Simulation summary

Task: estimate the r²SCAN+SOC result for Mg2AgGaTe4 (I-42m) (+4.5% uniaxial strain along [001], other dimensions held).
Answer: E(ε) − E(0) 10.31 meV per atom and uniaxial stress (tension positive) 2.241 GPa